Simulation summary

- (101)-oriented α-cristobalite SiO₂ with a single-silanol surface concentration of 4.9 × 10¹⁴ cm⁻², O atom (in Cl3H2HfO3Sn; bonded to H, Sn and Hf) of the adsorbed product of the step Sn-O-H* + HfCl4 → Sn-O-HfCl3* + HCl (earlier: SnCl4 binds at O-H and loses Cl as HCl, then H2O replaces the grafted group's Cl with OH, releasing HCl (three times)), surface coverage 0.61 nm⁻²: r2SCAN ΔSCF on r2SCAN+rVV10 geometries (remark: its lab check passed, but had no case like this; the product may have lower forms) EB(O 1s) (adsorbate-free surface E_vac = 0, calibrated to one experimental line) 538.54 eV, O 1s CLS relative to the substrate component 0.57 eV, initial-state O 1s chemical shift referenced to the substrate signal 0.76 eV, O 1s core-level shift from the substrate line (final-state part only) -0.19 eV
- hydroxyl-covered monoclinic HfO₂(-111) with OH densities of 2.3 nm⁻² (terminal) and 2.3 nm⁻² (bridging), surface O atom (bonded to Hf, and to Hf of the adsorbate; accepting an H bond from O; level with the adsorbate-free surface's top heavy atom) beside the adsorbed product of the step O-Hf(NEtMe)3* → O-Hf(NEtMe)(NMeCHMe)* + HNEtMe (earlier: Hf(NEtMe)4 binds at O-H and loses NEtMe as HNEtMe), surface coverage 0.76 nm⁻²: PBEsol ΔSCF on r2SCAN+rVV10 geometries (remark: its lab check passed, but had no case like this; the product may have lower forms) EB(O 1s) (adsorbate-free surface E_vac = 0, calibrated to one experimental line) 535.11 eV, O 1s CLS relative to the substrate component -0.24 eV
- amorphous Al2O3 with 7.2 OH per nm², surface O atom (bonded to 3 Al; accepting an H bond from O; 2.9 Å below the adsorbate-free surface's top heavy atom) beside intact adsorbed SiH3Cl, coverage 0.90 per nm²: HSE06 ΔSCF on r2SCAN+rVV10 geometries (remark: its lab check passed, but had no case like this; one small patch, and a learned potential made the glass; the surface is metastable, as it has a lower form; a bond of the surface opens) EB(O 1s) (adsorbate-free surface E_vac = 0, calibrated to one experimental line) 535.99 eV, O 1s CLS relative to the substrate component 0.00 eV